Crystal & Space group & Case & Theory & Result \\
\hline
CsNbN2 & I-42d & - & hybrid DFT (HSE06) & calculated E_g 2.66 eV \\
K2HfO3 & Immm & - & r2SCAN+rVV10 & E_form -2.61 eV atom⁻¹ \\
RbPt2IrSe6 & P63/mcm & - & hybrid DFT (HSE06) & calculated min. direct gap 2.10 eV \\
Ti24Ta2O53 & C2 & neutral O vacancy & r2SCAN+U & vacancy-induced change in total magnetic moment 0.00 μ_B \\